When Mo replacing W (Mo_W) (site 2 of 4) in Ni3W4 in P1 (1 in 16) is calculated with WC (remark: doubtful: it includes the strain energy of another functional's geometry), the substitutional energy is -0.18 eV.
We ran DFT-PBEsol on Te replacing Ca (Te_Ca) in cubic calcium fluoride (1 in 8) and found that its substitutional energy is 9.67 eV.
When a (10-11) slab of Al3Ag2 in R-3m (10.2 Å film) is calculated with PET-MAD-S 1.6 (machine-learned potential), the specific surface energy is 1.10 J m⁻².
When the (001) surface of Sc2TiNbGe2 in P-4m2 (7.3 Å film) is calculated with DFT-PBEsol, the D(E) averaged from about 0.2 eV below to about 0.2 eV above EF is 0.587 states/eV per atom.